Calculated properties

Q: What does DD-r²SCAN give for C$_{\mathrm{Si}}$–F$_{\mathrm{O}}$ in alpha-quartz silicon(IV) oxide [P3$_{2}$21] (most favourable atomic arrangement for each defect charge) (remark: the supercell may bias an open shell's anisotropy; not checked against measurements)?
A: The algebraically smallest eigenvalue of P$_{ij}$, the elastic dipole tensor, in the 0 charge state (positive if the crystal expands) is -5.3 eV, the middle principal value of the elastic dipole tensor P$_{ij}$ at q = 0 (positive = expands the crystal) is -4.2 eV and the largest principal value of the elastic dipole tensor in charge state 0 (positive for lattice expansion) is 7.1 eV.

Task: estimate the LAK on r²SCAN geometries result for an O atom (bonded to 1 In, 1 Ga and 1 Zn; 3.67 Å from the defect) at interstitial H (charge -1; as a hydroxyl; nearest metals Ga at 2.4 Å, In at 2.5 Å, Zn at 2.5 Å, In at 2.8 Å and In at 2.8 Å) in amorphous InGaZnO4 (cooled at 270 K/ps) (remark: such values missed their lab check; a learned potential made the glass; metals trap two of the electrons, and in HSE06 such forms are almost never as stable as charge +1; includes a lasting rearrangement of the glass).
Answer: electric quadrupole coupling constant C_Q of the O-17 nucleus 5.32 MHz